Computed values

r2SCAN meta-GGA run on Ta₄Sr₃NaO₁₂ (space group Im3̄) finished: photon-energy span of the optically clear window above the lowest-lying plasmon mode = 3.11 eV, spectral width of the hyperbolic region = 0.00 eV, CIE 1976 a,b chroma = 94, CIELAB lightness = 59, a* = 54, b* value = 77
GGA-PBEsol run on AlO₂H (space group R3m) finished: magnetic moment = 0.00 μB per atom
r2SCAN+rVV10 run on GaHg₂AgS₄ (space group I4̄2m) finished: computed bandgap = 0.53 eV
phonons alone in r2SCAN, at 300 K run on Nb₅PS₄ (space group P6̄m2), spin-orbit: if heavy finished: ρ_ph(300 K) from r2SCAN with any SOC correction = 21.23 μΩ·cm, conduction-electron mean free path at 300 K calculated with r2SCAN plus any correction for spin-orbit interaction = 5.3 nm
r2SCAN+rVV10 run on Bi₂Nb (space group I4/mcm) finished: ΔH_f = 0.05 eV/atom
r2SCAN meta-GGA run on spinel Zr₃N₄(100) (remark: may be polar) finished: specific surface energy = 2.10 J/m²
r2SCAN+rVV10 run on Ho₄Sb₃(100) (space group I4̄3d) finished: specific surface energy = 1.22 J/m²
r2SCAN meta-GGA run on Al₃Co₂Mn₅V₂ (space group I4̄m2) finished: ΔH_f = -0.31 eV/atom
r2SCAN, of the electrons alone, at long wavelengths run on SrTi2O5 (space group Cmcm) finished: Δn = 0.071, index of refraction = 2.284
r2SCAN meta-GGA run on Ga₂ZnGeN₄ (space group I4̄), temperature: 300, grain: 20 finished: r2SCAN BTE lattice thermal conductivity along c at 300 K = 85.87 W/(m·K)
HSE06 hybrid DFT run on TaZnSrN₃ (space group Cc) finished: ε_∞ = 5.23, wavenumber of the lowest optical phonon at the Γ point = 102 cm-1, maximum zone-center phonon frequency with LO-TO splitting = 895 cm-1
r2SCAN meta-GGA run on BeRu₂Si (space group Fm3̄m) finished: ΔH_f = -0.56 eV/atom
r2SCAN+U run on VOsO₄ (space group Cmmm) finished: maximum local moment m_max = 1.14 Bohr magnetons, μ_0M = 0.00 T, abs(P(E_F)) = 0.00 %, lowest energy among non-FM spin configurations, referenced to FM = -11 meV per magnetic atom
r2SCAN meta-GGA run on InCuDy(0001) (space group P6̄2m) finished: specific surface energy = 1.37 J/m²
derived from AMSET without the carriers' screening of phonons (r2SCAN's bands fitted to HSE06's, with spin-orbit coupling), and from the phonons' Boltzmann equation (r2SCAN+rVV10) run on Mg₃SbAs (space group P3m1), temperature: 300 finished: maximum n-type thermoelectric figure of merit at 600 K (κ_L scaled from 300 K) = 1.30
HSE06 hybrid DFT run on Sr₂B₆O₁₁ (space group P2/c) finished: computed bandgap = 6.75 eV
r2SCAN meta-GGA run on Be₂SiC₂ (space group P4̄m2) finished: density ρ = 2.87 g/cm3, decomposition energy (negative if stable) = 241 meV atom⁻¹, cohesive energy E_c = 5.55 eV/atom
r2SCAN meta-GGA run on ThMnSbN (space group P4/nmm), temperature: 300 finished: four-phonon scattering fraction for heat-carrying modes at 300 K from the Boltzmann transport equation with r2SCAN = 8.0 %, cutoff MFP giving half of the total lattice thermal conductivity at 300 K by the BTE with the r2SCAN meta-GGA = 31.6 nm
HSE06 hybrid DFT run on SnAuNi₄Y₅Sb₄ (space group I4̄) finished: computed direct band gap = 0.94 eV
r2SCAN+rVV10 run on Hf₂KSbS₆ (space group C2/m) finished: modulus of elasticity in shear = 19 GPa, Young's modulus = 46 GPa
r2SCAN+U run on MgMnGe2O6 (space group R3) finished: maximum local moment m_max = 4.14 Bohr magnetons, μ_0M = 0.00 T, lowest energy among non-FM spin configurations, referenced to FM = -3 meV per magnetic atom
Boltzmann equation in r2SCAN+U run on La3Mo2O10 (space group P1) (remark: without scattering by spins) finished: maximum-to-minimum directional phonon thermal conductivity ratio at 300 K from r²SCAN+U = 1.3, lattice thermal conductivity along the least conductive direction at 300 K (r2SCAN+U) = 2.04 W/(m·K), Tr(κ_ph)/3 at 300 K from the phonon Boltzmann equation at the r2SCAN+U level = 2.28 W/(m·K)
Boltzmann equation in r2SCAN+U run on V₂HfSrO₈ (space group P2₁/c) finished: coherence fraction κ_C/κ_L at 300 K (r2SCAN+U, BTE) = 34.66 %, ratio of maximum to minimum directional lattice thermal conductivity at 300 K from the Boltzmann transport equation with r2SCAN+U = 1.60, minimum over directions of the lattice thermal conductivity κ_l at 300 K from Boltzmann transport using r2SCAN with a Hubbard U correction = 1.50 W/(m·K), average frequency-normalised phonon broadening at 300 K at the r2SCAN+U level = 2.7 %, κ_l,avg at T = 300 K from r²SCAN+U = 1.94 W/(m·K)
r2SCAN meta-GGA run on Ni₂TcNb₅B₆ (space group Cm) finished: atomic volume = 10.9 Å3/atom